GaN in the NaCl (B1) structure containing 25% magnesium and 8.33% tungsten on the metal sites, stress-free, one quasi-random Ga32Mg12W4N48 cell / r2SCAN+rVV10 / effective coordination number of Ga: 5.7 / average bond length lav of Ga: 2.104 Å / effective coordination number of Mg: 5.9 / average bond length lav of Mg: 2.185 Å / effective coordination number of W: 4.9 / average bond length lav of W: 1.985 Å
I-substituted SnO2 (P42/mnm, O-site dopant fraction x = 2.08%, N_I = 1.1×10²¹ cm⁻³), periodic array of neutral dopants, at the undoped r2SCAN lattice, site symmetry m, no spin-orbit coupling / TASK on r2SCAN geometries (remark: not checked against measurements; another form is close in energy, and other methods may prefer it) / calculated mean energy of the I p level in the gap above the valence band edge: 0.35 eV / calculated I p in-gap band minimum above the valence-band edge: 0.14 eV / calculated upper edge of the I-p gap band vs. VBM: 0.44 eV / electron occupancy of the I p-derived defect level in the gap: 100 % / projected weight on I of the I p-orbital gap state: 28 %
OH⁻ attack on cluster-modeled low-k organosilicate (Si(CH3)(OH)2-OSiH3) in water with Si-O bond rupture, no further explicit waters, etchant at 1 mol/L, associative path / r2SCAN-D4/SMD//B3LYP-D4 (remark: this method missed its lab check; the change with temperature is unreliable; with so few waters the barrier may be far off) / log10(k_Eyring/s⁻¹) per bond at 80 °C with 1 mol/L etchant: 3.8
Rh(C2H4)2* ⟶ Rh(C2H4)* + C2H4* on Al/Rh-terminated RhAl(110) with an AlCl areal density of 5.9 per nm², 1.01 nm² cell / rev-vdW-DF2 (remark: this method puts whole depositions too far uphill; an adsorbed state may be short-lived) / surface reaction energy ΔE, each adsorbate in its own cell: -0.77 eV